Simulation summary

r2SCAN + T-matrix and Boltzmann transport predicts that strontium on the magnesium site in magnesium monoxide (zero net charge) (remark: this method missed its lab check) has a defect concentration for a 10% reduction in lattice thermal conductivity at 300 K of 2.2e+19 per cm³ and a defect concentration for a 50% reduction in lattice thermal conductivity at 300 K of 3.9e+20 per cm³.